First-principles data

Q: What does HSE06 on r2SCAN geometries give for Sc on Si's site at the C core of the basal 90° Shockley partial in SiC (No. 186) (4H polytype, Burgers vector 1/3⟨1-100⟩, line along ⟨11-20⟩, glide plane (0001), core structure: glide set, with the double-period reconstruction, one defect per 12.3 Å of line) (remark: the same calculation in r2SCAN missed its lab check in Si)?
A: The segregation energy to the dislocation with E_F at VBM + 0.49 eV, sign chosen so that positive means attraction is 1.88 eV and the segregation energy to the dislocation with E_F at VBM + 2.91 eV, sign chosen so that positive means attraction is 1.21 eV.

Task: estimate the HSE06 on r2SCAN geometries result for Ge on Ga's site at the As core of the Lomer edge dislocation in GaAs (F-43m) (Burgers vector 1/2⟨110⟩, line along ⟨110⟩, glide plane (001), core structure: 5/7 ring, one defect per 16.0 Å of line) (remark: the same calculation in r2SCAN missed its lab check in Si; includes the potential of a charged line, which depends on the cell; the crystal between the cell's cores is strongly sheared).
Answer: segregation energy to the dislocation with E_F at VBM + 0.28 eV, sign chosen so that positive means attraction 0.05 eV and segregation energy to the dislocation with E_F at VBM + 0.69 eV, sign chosen so that positive means attraction 0.05 eV

Q: What does DFT (r2SCAN) give for interstitial Au at the Lomer edge dislocation in Si (Fd-3m) (Burgers vector 1/2⟨110⟩, line along ⟨110⟩, glide plane (001), core structure: 5/7 ring, one defect per 15.4 Å of line) (remark: this method missed its lab check; the crystal between the cell's cores is strongly sheared)?
A: The E_b to the dislocation (E_b > 0 attractive), E_F at midgap, q_core = 0, q_bulk = +1 is 1.92 eV, the defect–dislocation binding energy for q = +1, positive for attraction is 1.86 eV, the defect–dislocation binding energy for q = 0, positive for attraction is 2.21 eV and the defect–dislocation binding energy for q = -1, positive for attraction is 2.45 eV.